Simulation summary

PBE run on ordered Sn0.25Si0.75 (space group P3m1) finished: unit-cell parameter a = 4.054 Å, unit cell dimension c = 6.728 Å